Calculated properties

Compound; Symmetry; System; Functional; Remark; Result
clean (110) surface of InP; -; "reaction As(CH3)3(g) → As(CH3)2* + CH3* (dissociative adsorption; As(CH3)2 goes to the P atom and CH3 to the In atom) at two bonded surface atoms (bare In and bare P), slab area 1.47 nm² per cell"; transition-state theory on rev-vdW-DF2//r2SCAN+rVV10; "r2SCAN+rVV10 missed its lab check on barriers; a higher saddle may lie on the way; a lower path may exist"; "log10(r/s⁻¹) per free site from the gas at 1 Torr and 400 °C -9.0; log10(r/s⁻¹) per free site from the gas at 1 Torr and 550 °C -7.0; log10(r/s⁻¹) per free site from the gas at 1 Torr and 700 °C -5.6; log10 surface reaction rate constant (s⁻¹, from the adsorbed state, 400 °C) -4.2; log10 surface reaction rate constant (s⁻¹, from the adsorbed state, 550 °C) -1.0; log10 surface reaction rate constant (s⁻¹, from the adsorbed state, 700 °C) 1.2"
α-aluminum oxide; No. 167; Mo_i, spin-polarized, total moment 1 μB at charge state +5 and 2 μB at charge state +4; DD-r2SCAN; "the same atoms are lower as another defect; an unsure charge correction; such values missed their lab check"; emission FWHM at 0 K for electron capture in charge state +5 0.77 eV
a-InGaZnO (In:Ga:Zn = 3:1:1); -; "O atom (bonded to 4 In; 2.93 Å from the defect) at an O vacancy holding one H (charge +1; as H on metal; the missing O was bonded to 2 In, 1 Ga and 1 Zn; nearest metals Ga at 1.8 Å, Zn at 2.3 Å, In at 2.6 Å, In at 2.9 Å and In at 3.1 Å)"; r2SCAN; "such values missed their lab check; a learned potential made the glass"; "NQCC C_Q for ¹⁷O 1.89 MHz; asymmetry η_Q of the quadrupole coupling tensor 0.27"
the reaction Ta(CH3)Cl2* → Ta(CH3)Cl* + Cl* on N-terminated ε-TaN(10-11); -; -; rev-vdW-DF2; -; "d_TS(Ta-Cl), breaking bond 3.21 Å; imaginary frequency of the transition state (magnitude, rigid slab) 74 cm^-1; transition-state net Bader charge of the adsorbate -0.11 e; zero-point energy contribution to the forward activation barrier 0.02 eV"
Si2N2O; Cmc21; Al on Si's site next to O on N's site, charge -1, spin 1/2, about C1 symmetry, nucleus: Al with 2 O at 1.71 to 1.74 Å and 2 N at 1.83 to 1.84 Å, part of the defect, 3.65 Å from the atom with the most spin; r2SCAN on HSE06 geometries; "this charge is never the stable one; the isotropic part lacks core polarization"; "²⁷Al isotropic hyperfine coupling constant -0.08 MHz; ²⁷Al anisotropic hyperfine constant b (A∥ = a + 2b) 0.24 MHz"
V_O near the a-La2O3/a-SiO2 interface; -; 3.1 Å into the amorphous La2O3 from interface 1, site bonded to 4 La, E_F at the VBM of amorphous La2O3, vs. O2 molecules; r2SCAN; "one site in one model; a charge may be bound only by the small cell; not checked against measurements"; formation energy of the -1 charge state 9.58 eV
amorphous ternary oxide containing indium and gallium in a mole ratio of 1 to 2; -; O atom (bonded to 2 In and 1 Ga at 1.86 to 2.12 Å), undefected host, quenched structure no. 6; r2SCAN; "such values missed their lab check; a learned potential made the glass"; "NQCC C_Q for ¹⁷O 5.46 MHz; asymmetry η_Q of the quadrupole coupling tensor 0.08"
gaseous SiBr3I; -; name: tribromoiodosilane; G0W0@ωB97X-D3(BJ)//ωB97X-D3(BJ); -; binding energy of occupied level 7, counted from the highest, with levels of like energy grouped 17.2 eV
sublimation Sr2(iPr-guan)4(s) → Sr2(iPr-guan)4(g); -; molecular solid, P-1, 2 f.u. per primitive cell; PBE0-D4//rev-vdW-DF2; the same calculation in rev-vdW-DF2 missed its lab check on differences between like compounds; "static-lattice sublimation energy 155.3 kJ mol⁻¹; latent heat of sublimation at 298 K, estimated by subtracting 2RT from the static energy 150.4 kJ mol⁻¹; change in D4 dispersion energy on sublimation (static, gas minus crystal) 196.4 kJ mol⁻¹"
Si2Cl6 adsorbed on germanium (100)-(2×1) with one OH and one H on every dimer, the OH groups lined up on the same side of the row; -; undissociated, 0.78 molecules/nm²; r2SCAN+rVV10; partly dissociated, with a bond stretched by over 18%; "surface preparation energy (distortion to the adsorption geometry) 0.77 eV; molecular deformation energy on adsorption 2.78 eV; interaction energy (E_int) of the distorted fragments, adsorbate and surface -4.37 eV; adsorption energy contribution from nonlocal vdW correlation -0.56 eV"
nitrogen on the oxygen site near the interface of a-Al2O3 on a-In3GaZn2O8; -; layer: amorphous In3GaZn2O8, distance from interface 1: 6.9 Å, bonded atoms: 1 Ga + 1 In + 2 Zn; r2SCAN; "one site in one model; the glass itself may hold the carrier; includes a wider rearrangement of the stack; not converged with the cell's size; the same calculation in HSE06 missed its lab check"; "E_t − E_v (+5/+3), a-In3GaZn2O8 0.63 eV; E_t − E_v (+3/-1), a-In3GaZn2O8 0.80 eV"
4H-SiC; P63mc; Mg on Si's site next to a vacancy of Si, on the hexagonal site of Si and the quasi-cubic site of Si, net spin 2 μB at charge -2 and 3 μB at charge -3; HISS; "the same atoms are lower as another defect; the spin is unsure; may be a broken-symmetry spin state; the pair isn't bound at some charges; such values missed their lab check"; "emission FWHM at 0 K for electron capture in charge state -2 0.33 eV; free-to-bound emission linewidth at 0 K (hole capture in charge state -3) 0.36 eV"
adsorbed SiH3SiHSiH3 on Si-terminated Mo3Si(110) carrying 7.4 pre-adsorbed Br per nm²; -; cell cross-section 1.35 nm^2; r2SCAN+rVV10//rev-vdW-DF2; "the same calculation in rev-vdW-DF2 missed its lab check on clean surfaces; the layer rearranges into a higher form than its reference, and a lower one may exist; an adsorbate has partly split"; adsorption energy penalty vs. the clean surface (positive = weaker binding) 2.81 eV
MgZnSe2; P-4m2; P on Zn's site, an ordered alloy; r2SCAN+rVV10 with HSE06 band edges; such peaks were too low in GaN; emission peak energy for radiative hole capture in charge state 0 0.74 eV
bare m-HfO2(001) surface; -; F atom (bonded to Hf of the surface) of reacted F2 (split into 2 × F (on Hf)), surface coverage 0.95 nm⁻²; r2SCAN ΔSCF on r2SCAN+rVV10 geometries; "its lab check passed, but had no case like this; the surface is metastable, as it has a lower form; other products may be lower"; F 1s core-level binding energy (CLBE, from the surface's pre-adsorption vacuum level, aligned to one measured peak) 689.92 eV
CpRu(CO)2Et* → CpRu(CO)2(CHCH3)* + H* on Ru(10-15) with 8.9 CO per nm² preadsorbed; -; cell cross-section 1.69 nm^2; r2SCAN+rVV10//rev-vdW-DF2; "the same calculation in rev-vdW-DF2 missed its lab check on clean surfaces' barriers; any barrier to entering the layer is left out; the top lies below the separated reactants or products"; apparent activation energy relative to the gas-phase reactant -3.02 eV
reaction Mo((CH3)3CN)2Cl2* + Si* → Mo((CH3)3CN)2Cl* + SiCl* on Mo(110) precovered with 11.4 Si per nm²; -; cell cross-section 1.75 nm^2; harmonic transition-state theory on RPBE//rev-vdW-DF2; "the surface itself rearranges; an adsorbed state may be short-lived; may be too fast, as any rise to the separated fragments isn't counted"; "log10 of the site-normalized forward rate constant in s⁻¹ at unit coverages, 200 °C 7.4; log10 of the site-normalized forward rate constant in s⁻¹ at unit coverages, 300 °C 8.3; log10 of the site-normalized forward rate constant in s⁻¹ at unit coverages, 400 °C 9.0"
interstitial O in a non-crystalline In-Ga-Zn mixed oxide (In:Ga:Zn = 1:3:6 by moles of metal); -; charge -2, as an oxide ion, with O bonded to Ga at 1.84 Å, Zn at 1.89 Å, Zn at 2.08 Å; r2SCAN; a learned potential made the glass; "harmonic frequency of the defect's highest localized mode with the host clamped 609 cm^-1; atoms-in-molecules (AIM) charge on that oxygen atom -1.29 e"
β-silicon nitride; -; Al_Si-Mg_Si associate, ground-state configuration in each charge state; HSE06; "the pair may not be bound; not checked against measurements"; "relaxation volume in charge state -2 with the Fermi level at the valence band maximum 14.7 Å^3; relaxation volume (charge state -2, electron reservoir at the CBM) 10.3 Å^3"
aluminum nitride; -; Mo_Al, total spin moment of 3 μB in the 0 charge state and 4 μB in the -1 charge state, with a metastable structure in the 0 charge state; HSE06; -; "ΔQ (0/-1) 1.50 amu^½ Å; ΔR_max between charge states 0 and -1 0.12 Å"
rhodium metal; No. 225; ledge along [1-10] on the (110)-oriented surface, non-reconstructed (5 5 -1) vicinal slab, 1 ML step height, 9.4 Å terrace width; RPBE on rescaled PBEsol geometries; "the same calculation in r2SCAN+rVV10 missed its lab check; not converged with the slab's thickness or the k-mesh"; "step energy per repeat unit along the edge -7 meV; step line energy -2.5 meV/Å"
O_i point defect near the interface of a-ZrO2 on a-Al2O3; -; distance to interface 2 = 2.6 Å, in a-Al2O3, local coordination 2 Al + 1 O at q = +2, 3 Al at q = -2; TASK; "one site in one model; the defect moves or rebonds away from this site; not converged with the cell's size; its depth differs with its charge; the same calculation in HSE06 missed its lab check"; disproportionation energy U_eff for 2 D^q → D^(q+1) + D^(q−1), q = -1 -0.10 eV
zircon (ZrSiO4); -; La_Zr, charge +1, spin 1, about C1 symmetry, nucleus: O with 1 Si at 1.60 Å, 1 Zr at 2.14 Å and 1 La at 2.44 Å, 2.43 Å from the atom with the most spin; r2SCAN on HSE06 geometries; the defect's images may have set the spin's place; "¹⁷O quadrupole coupling constant 3.39 MHz; atomic spin population (Voronoi partitioning) 0.101 electrons"
cyclo[CH2CH2CH2CHCH](ads) → cyclo[CH2CH2CHCHCH](ads) + H(ads) on Si/Ti-terminated TiSi2(131) (C54 structure, axes a < b < c); -; -; harmonic transition-state theory on r2SCAN+rVV10//rev-vdW-DF2; the same calculation in rev-vdW-DF2 missed its lab check on barriers; "log10(k_1/s⁻¹), forward step, T = 200 °C 7.5; log10(k_1/s⁻¹), forward step, T = 300 °C 8.5; log10(k_1/s⁻¹), forward step, T = 400 °C 9.3; log10 of the reverse rate coefficient in s⁻¹ per surface site at 300 °C, for unit coverages of the reacting species 10.3; log10 of the fraction of gas-phase collisions with the surface that lead to reaction at 300 °C 0.0"